Calculated properties

crystal; symmetry; case; theory; e²qQ/h of ²⁷Al [MHz]; Voronoi spin population of the atom [electrons]
wurtzite AlN; P63mc; Hf on Al's site next to a vacancy of N, charge +1, spin 1/2, about Cs symmetry, nucleus: Al with 3 N at 1.88 to 1.91 Å, 3.01 Å from the atom with the most spin, mean of 2 alike; r2SCAN on HSE06 geometries; 7.08; 0.154